[PBEsol] MoNi7 (P-6m2, no. 187), neutral Ni-site vacancy (VNi) (site 1 of 3), 24-atom supercell, Mo-rich conditions: formation enthalpy = 1.56 eV
[PBEsol] stannite Cu2CdSnS4 (I-42m): calculated largest eigenvalue gap in the neighborhood of the Fermi level = 0.387 eV, calculated energy of the lowest unoccupied state relative to the highest occupied state = 0.028 eV; vs expt.: band gap = 1.29 eV (stannite, direct)
[PBEsol] MoRu7Co2 (Cm, no. 8): electronic DOS in a window of about ±0.4 eV centered on the Fermi energy = 1.034 states/eV per atom
[PBEsol] TiVO4 (I4_1md, no. 109), (100) face, thickness t = 9.7 Å: electron work function = 5.39 eV
[PBEsol] La2Pd3AuP4 (C222, no. 21): electronic DOS in a window of about ±0.4 eV centered on the Fermi energy = 0.339 states/eV per atom
[LDA] Cs2NbSeCl5 (I4mm), (100) surface, 7.3 Å film (remark: doubtful: it includes the strain energy of another functional's geometry): E_surf = 0.12 J/m2
[r2SCAN] Pt8Ag (I4/mmm), neutral Pt vacancy (next to 10 Pt), 27-atom cell, Pt-rich: formation enthalpy = 1.37 eV
[PBEsol] HfCrFeAl (F-43m, no. 216), neutral Al on the Hf site (AlHf), calculated in a cell of 32 atoms: net magnetic moment of the simulation cell (spin only) = 23.05 μB, largest atomic spin magnetic moment = 2.519 μB
[r2SCAN+rVV10] NiCu4Al5 (P4/mmm, no. 123), (110) face, thickness t = 8.3 Å: electron work function = 4.71 eV
[PBEsol] TaMo2CN2 (P-6m2, no. 187), neutral Ta-site vacancy (VTa), calculated in a cell of 24 atoms: electronic DOS in a window of about ±0.4 eV centered on the Fermi energy = 0.313 states/eV per atom
[r2SCAN+rVV10] Nb2Cr3C2 (C2/m, no. 12): electronic DOS in a window of about ±0.4 eV centered on the Fermi energy = 0.594 states/eV per atom
[r2SCAN] AgCuAsO4 (I-4, no. 82): mean atomic volume = 13.5 Å3/atom